orthorhombic Rh-Pt-Cu compound RhPt5Cu2 (Pbam)
functional: r2SCAN meta-GGA
Bader volume averaged over Rh sites: 13.9 Å3
Bader volume averaged over Pt sites: 16.0 Å3
Bader volume averaged over Cu sites: 9.9 Å3

orthorhombic Mg-Ag-Ga compound Mg3Ag2Ga3 (Cmcm)
functional: r2SCAN meta-GGA
Bader volume averaged over Mg sites: 7.1 Å3
Bader volume averaged over Ag sites: 27.0 Å3
Bader volume averaged over Ga sites: 25.3 Å3

monoclinic Tl3Ca2CeSe6 (thallium calcium cerium selenide) (C2/m)
functional: r2SCAN+rVV10
Bader volume averaged over Tl sites: 29.1 Å3
Bader volume averaged over Ca sites: 14.0 Å3
Bader volume averaged over Ce sites: 19.6 Å3
Bader volume averaged over Se sites: 34.6 Å3

rhombohedral Y6WO12 (yttrium tungsten oxide) (R-3)
functional: r2SCAN meta-GGA
Bader volume averaged over Y sites: 12.4 Å3
Bader volume averaged over W sites: 8.8 Å3
Bader volume averaged over O sites: 14.4 Å3

CeAg2Ge2 (I4/mmm)
functional: r2SCAN meta-GGA
Bader volume averaged over Ce sites: 22.1 Å3
Bader volume averaged over Ag sites: 19.6 Å3
Bader volume averaged over Ge sites: 20.6 Å3

tetragonal Sc-Cu-Cd compound Sc3Cu2Cd (P4/mmm)
functional: r2SCAN meta-GGA
Bader volume averaged over Sc sites: 12.1 Å3
Bader volume averaged over Cu sites: 23.1 Å3
Bader volume averaged over Cd sites: 28.7 Å3

trigonal CsBiVI6 (cesium bismuth vanadium iodide) (P312)
functional: r2SCAN+U+rVV10
Bader volume averaged over Cs sites: 40.7 Å3
Bader volume averaged over Bi sites: 24.4 Å3
Bader volume averaged over V sites: 13.6 Å3
Bader volume averaged over I sites: 50.9 Å3

triclinic Cs2TiP4O13 (P-1)
functional: r2SCAN meta-GGA
Bader volume averaged over Cs sites: 36.6 Å3
Bader volume averaged over Ti sites: 6.8 Å3
Bader volume averaged over P sites: 2.9 Å3
Bader volume averaged over O sites: 16.8 Å3

monoclinic Ag5BiSe4 (silver bismuth selenide) (C2/m)
functional: r2SCAN meta-GGA
Bader volume averaged over Ag sites: 20.2 Å3
Bader volume averaged over Bi sites: 23.0 Å3
Bader volume averaged over Se sites: 26.6 Å3

monoclinic La-Ag-In compound La6AgIn3 (P2_1/m)
functional: r2SCAN meta-GGA
Bader volume averaged over La sites: 28.1 Å3
Bader volume averaged over Ag sites: 33.8 Å3
Bader volume averaged over In sites: 36.6 Å3

rhombohedral TlAg2MoCl6 (thallium silver molybdenum chloride) (R-3)
functional: r2SCAN+U+rVV10
Bader volume averaged over Tl sites: 32.3 Å3
Bader volume averaged over Ag sites: 18.8 Å3
Bader volume averaged over Mo sites: 14.0 Å3
Bader volume averaged over Cl sites: 28.9 Å3

hexagonal Ba-Au-Sn compound BaAu6Sn4 (P-6)
functional: r2SCAN meta-GGA
Bader volume averaged over Ba sites: 26.8 Å3
Bader volume averaged over Au sites: 25.0 Å3
Bader volume averaged over Sn sites: 22.0 Å3

orthorhombic Ag-Al compound AgAl5 (Pmmm)
functional: r2SCAN meta-GGA
Bader volume averaged over Ag sites: 20.7 Å3
Bader volume averaged over Al sites: 15.3 Å3

orthorhombic Y4Ir3Ge (yttrium iridium germanide) (Pmm2)
functional: r2SCAN meta-GGA
Bader volume averaged over Y sites: 15.5 Å3
Bader volume averaged over Ir sites: 29.2 Å3
Bader volume averaged over Ge sites: 25.3 Å3

Mg5NbRh6 (Cmmm)
functional: r2SCAN meta-GGA
Bader volume averaged over Mg sites: 5.1 Å3
Bader volume averaged over Nb sites: 12.9 Å3
Bader volume averaged over Rh sites: 23.4 Å3

B2 YbZn
functional: r2SCAN meta-GGA
Bader volume averaged over Yb sites: 18.1 Å3
Bader volume averaged over Zn sites: 26.4 Å3